LDA gives the CsIBr2(10-10) surface [R-3m] (film 7.4 angstroms in thickness) a CBM depth below vacuum of 4.29 eV.

PBEsol gives ZrTiSn [P-62m] (remark: without LO-TO splitting) a top zone-centre optical mode of 281 cm^-1.

MACE-MPA-0 (machine-learned potential) gives a Co_Si center in Mn5Si3-type Ti5Si3 (on 1 of 12 sublattice sites) a substitutional energy of 1.65 eV.

r2SCAN+rVV10 gives the (10-10) surface of BaV2CoO8 [P-3] (13.4 Å film) a magnetic moment per atom of 0.30 Bohr magnetons per atom.

PET-OMat-S (machine-learned potential) predicts that Zr8Cu [I4/mmm] has an average volume per atom of 21.8 A^3/atom.

PBEsol predicts that a neutral Zr_i center in ZrGaAl2 [P4/mmm] (32-atom supercell, elemental reference states) (remark: doubtful) has an energy of formation of 2.54 eV.

HSE06 gives AgZnInS3 [P1] an onset energy of strong light absorption (abs. coeff. 10/μm) of 3.380 eV, a reflectance R at λ = 589 nm of 19.54 %, a refractive index at a wavelength of 589 nm of 2.578, a 589 nm extinction coefficient of 0.118, a refractive index at a wavelength of 193 nm of 2.633 and a 193 nm extinction coefficient of 1.254.

N12-SX predicts that the (100) surface of Ba4As2O [I4mm] (5.1 Å film) has an ionization potential (IP) of 2.15 eV.

MACE-MPA-0 (machine-learned potential) predicts that Rb2Ni3S4 [Fmmm] has an average volume per atom of 23.5 A^3/atom.

LAK predicts that a neutral Mg_Zr center in Mg2ZrO4 [Fd-3m] (28-atom supercell, elemental reference states) (remark: doubtful: it includes the strain energy of another functional's geometry) has an energy of formation of 7.82 eV.

r2SCAN predicts that the (010) surface of CdZn4Se4Te [Imm2] (4.1 Å film) has a CBM depth below vacuum of 3.27 eV.

HSE06 gives the (010) surface of GeSi3C3Sn [Amm2] (17.2 Å film) a WF of 4.97 eV.

HISS gives the YHfPt4Ga2(11-20) surface [P-6m2] (film 10.7 angstroms in thickness) (remark: doubtful: it includes the strain energy of another functional's geometry) a specific surface energy of 1.74 J m-2.

r2SCAN gives Eu2CoRu3Si4 [C222] a bulk modulus of 113 GPa.

HSE06 gives a Ba_Cs center (10-fold site) in CsPH [P1] (on 1 of 12 sublattice sites) a theoretical maximum bandgap in the neighbourhood of the Fermi energy of 2.447 eV and a theoretical highest occupied to lowest unoccupied eigenvalue gap of 0.000 eV.

rVV10 predicts that Hf2Sn2PtSe10 [Cm] (remark: without LO-TO splitting) has a top zone-centre optical mode of 221 cm^-1.